First-principles data

[B3LYP-D4/C-PCM] third transition state in the aqueous cleavage of the Al-O bond of [Al(OH)3-OSi(OH)3]⁻ (a cluster model of a silicate of Al) by HF, 3 further explicit waters, etchant at 1 mol/L, a path on which the metal first binds the new group; at this point: Al-O breaks: Al–O distance to the leaving group = 2.542 Å, magnitude of the imaginary vibrational frequency = 67 cm^-1
[ωB97M-V//r²SCAN+rVV10] MgCl2(10-14), reaction Mg(acac)2* → Mg vacancy + Mg(acac)2(g) at a top Mg atom (originally bonded to 5 Cl), 1.56 nm² cell (remark: not checked against measurements): desorption energy of the volatile etch product = 2.76 eV
[rev-vdW-DF2//r²SCAN+rVV10] BuSH adsorbed on amorphous HfO2 with 6.7 OH per nm², coverage 0.84 × 10¹⁴ cm⁻², molecular state (remark: not checked against measurements; one small patch, and a learned potential made the glass): adsorption energy, negative when adsorption is favourable = -0.93 eV
[HSE06-D3(BJ)//r²SCAN+rVV10] amorphous Al2O3 surface bearing 7.2 OH groups per nm², reaction O-H* + Ru(EtCp)2 → O-Ru(EtCp)* + EtCpH (Ru(EtCp)2 = bis(ethylcyclopentadienyl)ruthenium), simulation cell cross-section 1.11 nm² (remark: r2SCAN+rVV10 missed its lab check on barriers; includes a surface proton's move; one patch of a glass that a learned potential made; the slab has a lower form): activation energy from the adsorbed state = 2.23 eV
[r2SCAN] AlN (P63mc, No. 186), wurtzite phase, strained uniaxially along the (11-20) normal, zero transverse strain (remark: past the first instability in r2SCAN): length of the most stretched Al–N bond at 24% tensile strain = 2.173 Å, length of the most stretched Al–N bond at 27% tensile strain = 2.218 Å, length of the most stretched Al–N bond at 30% tensile strain = 2.267 Å, length of the most stretched Al–N bond at 33% tensile strain = 2.315 Å, length of the most stretched Al–N bond at 36% tensile strain = 2.364 Å
[PBEsol] MoSi2 (I4/mmm), interstitial N (remark: not checked against measurements): defect formation energy relative to the lowest-energy N site at the Mo-rich limit where a native defect becomes spontaneous = 1.20 eV, defect formation energy relative to the lowest-energy N site at the Si-rich limit where a native defect becomes spontaneous = 2.31 eV, formation energy relative to the most stable N site, at the midpoint of the chemical potential range = 0.00 eV
[HSE06 on r²SCAN geometries] a-InGaZnO4 (cooling rate 3 K/ps), Ga atom (neighbours O at 1.83, 1.88, 1.88 and 1.88 Å; nearest metal In at 3.18 Å; 2.4 Å from the defect) at interstitial H (charge 0; as H on metal; nearest metals Zn at 1.8 Å, Ga at 2.1 Å, Ga at 2.4 Å, Ga at 2.6 Å and Ga at 3.3 Å) (remark: a learned potential made the glass; the structure isn't a minimum in HSE06; this method's Ga and In couplings were 30 to 70% too small in two measured radicals; the isotropic part lacks core polarization; this form is never the stable one in HSE06): ⁶⁹Ga isotropic hyperfine coupling constant = -44.6 MHz, smallest-magnitude ⁶⁹Ga A-tensor principal value = -43.3 MHz, ⁶⁹Ga hyperfine principal value (intermediate in magnitude) = -44.4 MHz, ⁶⁹Ga hyperfine principal value (largest in magnitude) = -46.1 MHz
[G0W0 from r²SCAN + r²SCAN relaxation energies] tetragonal ZrO2, vanadium on the Zr site (remark: less sure for a partly filled d or f shell; a charge may not be stable; the host's gap may be too narrow; not converged with the cell's size; not checked against measurements): (0/+) charge transition level above the VBM = 2.91 eV
[r²SCAN molecular dynamics] bare Al(111), recoil ejection of Al from the surface, kick 25° from the outward normal at a random open azimuth to the Al atom, which has 9 Al-Al bonds to the surface and is outermost, 0.83 nm² cell at 0 K, one trajectory after a recoil of 5.38 eV: potential energy gained by the system at time 10.12 fs = 0.39 eV, potential energy gained by the system at time 19.36 fs = 0.87 eV, potential energy gained by the system at time 29.1 fs = 1.27 eV, potential energy gained by the system at time 39.37 fs = 1.72 eV, potential energy gained by the system at time 50.34 fs = 2.22 eV, potential energy gained by the system at time 62.27 fs = 2.73 eV
[RPBE//rev-vdW-DF2] reaction CH3N(C)CHCN(CH2)CH3* + O* → CH3N(C)CHCN(CH)CH3* + OH* on the Co(0001) surface: activation barrier with respect to the separately adsorbed reactants = 1.09 eV
[PBEsol] wurtzite Al0.67Sc0.33N with 8.33% Lu on the cation sublattice, fully relaxed Al28Sc16Lu4N48 supercell, one special quasi-random structure (remark: the same calculation in r2SCAN+rVV10 missed its lab check): ε∞ perpendicular to c = 5.64, εzz^∞ (z ∥ c) = 5.94
[r²SCAN+rVV10] RuCp2 adsorbed on Mo(110), with half a layer of O in threefold hollows (2×1), coverage 0.89 × 10¹⁴ cm⁻², molecular state: shortest nonbonded C···Mo distance between adsorbate C and surface Mo = 3.14 Å, largest C-C bond length change upon adsorption = 0.014 Å